First-principles data

Hf3ZrCN3 (Pm-3m), neutral N vacancy, 32-atom cell, from the pure elements by MACE-MPA-0 (machine-learned potential) -> formation energy E_f 3.72 eV